Computed values

(101)-oriented α-cristobalite SiO$_{2}$ with a single-silanol surface concentration of 4.9 × 10¹⁴ cm⁻², Ru atom (in C7H9O3Ru; bonded to 3 C, and to 2 O of the surface) of the adsorbed product of the step O-Ru(EtCp)* + O3 → O-Ru(EtCpO3)* (earlier: Ru(EtCp)(dmpd) binds at O-H and loses dmpd as Hdmpd; dmpd = 2,4-dimethylpentadienyl), coverage 0.61 per nm² / r2SCAN on r2SCAN+rVV10 geometries (remark: the product may have lower forms) / ground-state partial charge on Ru from Bader analysis 0.89 e / Bader charge on Ru in the core-hole state, including the charge of the hole 0.75 e / local spin magnetic moment on Ru in the ground state 1.81 Bohr magnetons / on-site spin magnetic moment μ$_{s}$ of Ru (XPS final state, with core hole) 1.33 Bohr magnetons / core-hole-induced increase in the adsorbate's Bader electron count (overestimates CT) 0.39
Ru(0001), with a full layer of H in fcc hollows, surface Ru atom (bonded to 4 H and 9 Ru, and to Si of the adsorbate; 0.3 Å above the adsorbate-free surface's top heavy atom; one of 2 alike) beside intact adsorbed SiH3(NEt2), coverage 0.99 per nm² / r2SCAN on r2SCAN+rVV10 geometries / ground-state partial charge on Ru from Bader analysis 0.03 e / Bader charge on Ru in the core-hole state, including the charge of the hole -0.26 e
an extra Ru atom in amorphous MgAl2O4, charge +4, mean over cells' lowest sites / r2SCAN (remark: a learned potential made the glass) / QTAIM charge of Ru 1.76 e / total spin moment of the cell 1 Bohr magnetons